Computed values

Calculations on the second transition state in the aqueous cleavage of the Zr-O bond of Zr(OH)3-OZr(OH)3 (a cluster model of ZrO2) by HO2⁻ (keeping its O-O bond) (3 further explicit waters, etchant at 1 mol/L, a path on which the metal first binds the new group; at this point: H transfer) with B3LYP-D4/C-PCM yield a magnitude of the imaginary frequency of 471 cm-1.